{"formula": "W2Mo3S10", "sg": "Cm", "xc": "SevenNet-0+D3(BJ) (machine-learned potential)", "average volume per atom [Å^3/atom]": 17}
{"formula": "Ge5Si2C", "sg": "Cmm2, No. 35", "case": "V_{C}^0 defect, 32-atom supercell, referenced to the pure elements", "xc": "DFT (r2SCAN)", "remark": "doubtful: a label or description may not fit the structure that was computed", "defect formation enthalpy ΔH_f [eV]": -0.3}
{"formula": "Ni2CuAg5Al2", "sg": "Pm", "xc": "DFT (r2SCAN)", "average distance from Cu to its 12 nearest neighbors [Å]": 2.726, "average distance from Ag to its 12 nearest neighbors [Å]": 2.799}
{"formula": "HgP2", "sg": "P63/mmc, No. 194", "xc": "DFT (r2SCAN)", "remark": "doubtful: it includes the strain energy of another functional's geometry", "heat of formation [eV per atom]": 0.0}